Simulation summary

Ga3AlAs2P2 (No. 35) by DFT-PBEsol (remark: doubtful) -> static relative permittivity 13.2
MgBe3O4 (P3m1) by DFT-PBE -> static relative permittivity 8.7
calcite-type InBO3 by DFT-PBE -> static relative permittivity 10.2
Hf2SiGeO8 (No. 71) by DFT-PBE -> static relative permittivity 23.2